Computed values

When C40 tantalum digermanide (space group P6<sub>4</sub>22) is calculated with r²SCAN, the average atomic basin volume of tantalum from Bader analysis is 14.8 Å3 and the average atomic basin volume of germanium from Bader analysis is 16.7 Å3.
When pyrochlore-type scandium pyrosilicate is calculated with r²SCAN, the elastic constant C<sub>11</sub> is 535 GPa, the elastic constant C<sub>12</sub> is 133 GPa and the elastic constant C<sub>44</sub> is 144 GPa.
We ran r²SCAN on Sc<sub>6</sub>MnGa<sub>2</sub> (space group P-62m) and found that its spectral width of the indefinite-permittivity range is 0.00 eV and its absorptive part ε<sub>2</sub> of the interband dielectric function averaged from 800 to 2500 nm is 29.
We ran HSE on Na<sub>4</sub>Sc<sub>3</sub>RuO<sub>8</sub> (space group R-3m) and found that its calculated electronic band gap is 2.1 eV.
We ran r²SCAN on TaOs<sub>3</sub>Be<sub>8</sub> (space group P3m1) and found that its heat of formation is -0.4 eV atom⁻¹.
When Pd<sub>3</sub>Au<sub>2</sub>In<sub>3</sub> (space group P6<sub>3</sub>/mcm) is calculated with r²SCAN, the (ρλ)_max (worst transport axis) is 15.2 ×10⁻¹⁶ Ω m².
We ran r²SCAN on Rh<sub>2</sub>Zn<sub>3</sub>Ga<sub>2</sub> (space group C2/m) and found that its wavelength of the reflectance dip is 660 nm and its reflectance at the dip is 45 %.
We ran HSE on IrK3Cl6 (space group P21/c, monoclinic) and found that its calculated electronic band gap is 3.6 eV.
We ran r²SCAN on Er<sub>2</sub>CoSi<sub>2</sub> (space group C2/m) and found that its plasma energy ħω_p is 1.69 eV, its rms band velocity at the Fermi level is 2.33 ×10⁵ m/s, its resistivity–mean free path product (ρλ) is 43.7 ×10⁻¹⁶ Ω m², its lowest Drude plasma frequency is 1.10 eV, its maximum Drude plasma frequency is 2.03 eV and its resistivity–mean free path product along the best axis is 29.6 ×10⁻¹⁶ Ω m².
When Y<sub>2</sub>FeNi (space group Amm2) is calculated with r²SCAN, the heat of formation is -0.1 eV atom⁻¹.
When ScTi<sub>2</sub>Co<sub>2</sub> (space group I4/mmm) is calculated with r²SCAN, the absorptive part ε<sub>2</sub> of the interband dielectric function averaged from 800 to 2500 nm is 30.
We ran r²SCAN on copper antimony disulphide (space group Cc) and found that its electron density-of-states effective mass is 2.0 m₀, its effective density of states for electrons at T = 300 K is 7e+19 cm⁻³, its CB1–CB2 separation is 0.26 eV, its effective hole mass is 1.9 m₀, its m*<sub>DOS</sub>,h is 3.1 m₀ and its effective density of states for holes at T = 300 K is 1.4e+20 cm⁻³.
We ran r²SCAN on CrHf<sub>2</sub>S<sub>4</sub> (space group C2/m) and found that its electron occupation of the 3d subshell per chromium atom is 4.9, its centroid of the occupied Cr 3d PDOS (E<sub>F</sub> = 0) is -2.34 eV, its electron occupation of the 5d subshell per hafnium atom is 2.9, its electron occupation of the 3p subshell per sulfur atom is 4.6 and its centroid of the occupied S 3p PDOS (E<sub>F</sub> = 0) is -4.89 eV.
When C<sub>8</sub>H<sub>8</sub>O<sub>5</sub> (space group P-1) is calculated with r²SCAN+rVV10, the electron occupation of the 2p subshell per carbon atom is 2.6, the mean energy of the filled carbon 2p states measured from the valence band edge is -4.88 eV, the electron occupation of the 1s subshell per hydrogen atom is 0.7, the mean energy of the filled hydrogen 1s states measured from the valence band edge is -5.32 eV, the electron occupation of the 2p subshell per oxygen atom is 4.5 and the mean energy of the filled oxygen 2p states measured from the valence band edge is -3.90 eV.
When HfFeSb (space group P-62m) is calculated with r²SCAN, the NN Fe–Sb separation is 2.63 Å and the NN Hf–Sb separation is 2.86 Å.
We ran r²SCAN on Ba2CaUO6 (space group P21/c) and found that its elastic constant C<sub>11</sub> is 176 GPa, its elastic constant C<sub>12</sub> is 78.0 GPa, its elastic constant C<sub>13</sub> is 83.7 GPa, its elastic constant C<sub>22</sub> is 159 GPa, its elastic constant C<sub>23</sub> is 60.3 GPa and its elastic constant C<sub>33</sub> is 162 GPa.